Calculated properties

crystal & space group & system & theory & remark & result \\
\hline
Mn2Ga2Si & P-3m1 & -3% biaxial strain in the (0001) plane & DFT-LDA & - & strain energy per atom 31.79 meV atom⁻¹; average in-plane stress (σxx + σyy)/2 (tensile > 0) -12.68 GPa \\
AlB2-type MoB2 & - & - & DFT (r2SCAN) & - & density of states within about 0.2 eV of the Fermi energy 0.475 states/eV per atom; mean carrier speed at the Fermi energy 6.708 10⁵ m/s \\
RuSi3O8 & Immm & - & DFT (r2SCAN) & - & E_form -2.41 eV/atom \\
NbIr3 & P63/mmc & - & hybrid DFT (HSE06) & - & bulk modulus K 357 GPa \\
LaLiCdAs2 & P3m1 & -1.5% biaxial strain in the (0001) plane & DFT-LDA & - & calculated minimum direct band gap 0.861 eV \\
Sr3WO6 & C2/m & - & DFT (r2SCAN) & - & E_form -2.99 eV/atom \\
MgLi2SiS4 & C2 & - & PBEsol+D3 & - & volume per atom 19.6 Å³ per atom \\
KLi2IrH6 & P-3m1 & - & hybrid DFT (HSE06) & - & density 3.115 g/cc; avg. NN distance rNN 1.816 Å; lattice parameter along the a axis 4.840 Å; c-axis length 6.601 Å; average distance from the K site to its 6 nearest neighbors 2.653 Å \\
KAlO2 & Pbca & -1.6% biaxial strain in the (001) plane & DFT (r2SCAN) & without LO-TO splitting & highest Γ-point phonon frequency 938 1/cm \\
ordered ScAs0.5Sb0.5 & P63/mmc & - & HSE03 & - & density of states within about 0.2 eV of the Fermi energy 0.159 states/eV per atom \\
ScTa4Fe5 & P4/mmm & - & MACE-MPA-0 (machine-learned potential) & without LO-TO splitting & highest Γ-point phonon frequency 223 1/cm \\
SrCd5Bi4 & P-3m1 & - & DFT (r2SCAN) & - & density 7.944 g/cc; avg. NN distance rNN 3.058 Å; lattice parameter along the a axis 4.758 Å; c-axis length 15.84 Å; average distance from the Cd site to its first coordination shell 3.119 Å \\
PbHgSe2 & C2/m & - & DFT (PBEsol) & - & E_form -0.30 eV/atom \\
Ni2CoSn & F-43m & - & PET-OMat-S (machine-learned potential) & without LO-TO splitting & highest Γ-point phonon frequency 231 1/cm \\
Ti3Sn & Pm-3m & (001) biaxial strain, ε = -0.8% & HSE12s & - & strain energy per atom 0.465 meV atom⁻¹; average in-plane stress (σxx + σyy)/2 (tensile > 0) -0.703 GPa \\
VCrIr6 & P4/mmm & - & SevenNet-l3i5 (machine-learned potential) & - & bulk modulus K 326 GPa \\
ordered HfW0.5Mo0.5Cr & C2/m & - & rVV10 & doubtful: it includes the strain energy of another functional's geometry & E_form -0.09 eV/atom \\
NbTiSe4 & Cmmm & - & DFT (r2SCAN) & - & volume per atom 23.1 Å³ per atom \\
Cs2LiFeC6N6 & Fm-3m & - & DFT (r2SCAN) & - & magnetization M 0.06 Bohr magnetons per atom \\
Lu6PdIn2 & P-62m & - & DFT (PBEsol) & - & volume per atom 24.9 Å³ per atom \\
C10H10Cl2CdN6O2 & P-1 & at 1 GPa & r2SCAN+D3(BJ) & - & first-shell Cd bond distance (max.) 2.594 Å; volumetric strain -4.586 % \\
Fe2AlSi & P4/mmm & - & hybrid DFT (HSE06) & - & E_form 0.04 eV/atom \\
AlO & Imm2 & - & hybrid DFT (HSE06) & - & density 2.450 g/cc; avg. NN distance rNN 1.807 Å; lattice parameter along the a axis 2.950 Å; unit-cell edge length b 8.277 Å; c-axis length 4.771 Å; average distance from the Al site to its 3 nearest neighbors 1.811 Å \\
ordered CdHf0.5Ti0.5O3 & R3 & ε_[0001] = -1.5%, uniaxial & N12 & doubtful & electron band mass 1.88 m_0 \\
La3RuPb & Pm-3m & - & vdW-DF-cx & - & E_form -0.35 eV/atom \\
SnPt2S4Se2 & P3m1 & -0.75% biaxial strain in the (0001) plane & HSE06+D3 & - & lattice strain Δd/d0 of the (0001) planes 1.145 % \\
C4H7I2NS2 & Cc & - & HSE06+D3(BJ) & - & calculated minimum direct band gap 3.362 eV; hole conductivity effective mass (directional harmonic mean) 3.264 m_0 \\
BaBiSe2F & P4/nmm & ε_[110] = +1.5%, uniaxial & AM05 & - & electron band mass 0.15 m_0 \\
Cs2NaTa3O9 & P-3m1 & - & hybrid DFT (HSE06) & - & calculated band gap 3.29 eV \\
Yb4SiSe3 & P2/c & - & HSE12s & doubtful: it includes the strain energy of another functional's geometry & configurational energy (I4/mmm ordering taken as zero) -24.51 meV atom⁻¹ \\
SbAl3N2P2 & P3m1 & - & DFT (r2SCAN) & - & E_form -0.51 eV/atom \\
Cs2KIrO6 & Fm-3m & - & DFT-LDA & - & volume per atom 16.6 Å³ per atom \\